Calculated properties

compound & system & theory & net charge of the adsorbed species by Bader analysis [e] & ΔΦ$_{ads}$ [eV] & top harmonic vibrational frequency of the adsorbed species [cm-1] \\
\hline
HCOOH on CH$_{2}$CHCH$_{2}$-precovered Ir(111) (2.9 CH$_{2}$CHCH$_{2}$/nm²) & A = 1.03 nm² & rev-vdW-DF2 & -0.06 & -0.25 & 2959 \\
Rh(CH$_{2}$CHCH$_{2}$)$_{2}$ on I/Rh(111) at an I precoverage of 3.8 atoms/nm² & A = 1.57 nm² & rev-vdW-DF2 & -0.13 & -0.17 & 3104 \\